[DFT-LDA] orthorhombic MnCoSi in No. 62, (010) surface plane, d_slab = 5.3 Å: DOS near EF (about ±0.2 eV) = 0.827 states/eV per atom, spin polarization near EF = -36.90 %, maximum site-projected spin moment = 2.842 μB
[DFT-LDA] rhombohedral Sn2SiC in No. 160, (11-20) surface plane, d_slab = 5.8 Å: DOS near EF (about ±0.2 eV) = 0.507 states/eV per atom
[GGA-PBE] Ag, film with its surfaces parallel to the (0001) planes, ≈14 Å thick, Ag → Ti substitution at the outermost Ag sites: DOS near EF (about ±0.2 eV) = 0.882 states/eV per atom, spin polarization near EF = 13.02 %, maximum site-projected spin moment = 0.479 μB
[GGA-PBEsol] alpha-Cr: DOS near EF (about ±0.2 eV) = 0.685 states/eV per atom, average Fermi velocity = 5.360 10⁵ m/s
[GGA-PBE] WGeSi, film with its surfaces parallel to the (010) planes, approximately 8 Å in thickness, {001}-oriented in the parent tetragonal frame, tantalum in place of the outermost germanium: DOS near EF (about ±0.2 eV) = 0.434 states/eV per atom
[GGA-PBEsol] CoPd2Ni2 in I4mm, (110) surface, 5.6 Å film: DOS near EF (about ±0.2 eV) = 1.569 states/eV per atom, spin polarization near EF = -75.20 %, maximum site-projected spin moment = 2.043 μB
[GGA-PBEsol] AgCuAl in Imm2, (100) surface, 9.1 Å film: DOS near EF (about ±0.2 eV) = 0.407 states/eV per atom
[GGA-PBE] Li3YBi2 in P-3m1, (10-10) surface, 4.0 Å film (remark: doubtful): DOS near EF (about ±0.2 eV) = 0.370 states/eV per atom
[PBE+D3] α-LaC2: DOS near EF (about ±0.2 eV) = 0.350 states/eV per atom, average Fermi velocity = 7.093 10⁵ m/s
[GGA-PBEsol] orthorhombic ordered Ga0.5Al0.5 in No. 39, (100) surface plane, d_slab = 4.6 Å: DOS near EF (about ±0.2 eV) = 0.493 states/eV per atom
[GGA-PBE] tetragonal LaPd2Sb2 in No. 129, (100) surface plane, d_slab = 9.4 Å (remark: doubtful: the average over energy may be far from the value at the Fermi level itself, and can even change the other way): DOS near EF (about ±0.2 eV) = 0.534 states/eV per atom
[LDA+SOC] ordered W0.5Mo0.5Si2, film with its surfaces parallel to the (100) planes, ~8 Å thick ({001} of the parent tetragonal lattice): DOS near EF (about ±0.2 eV) = 0.548 states/eV per atom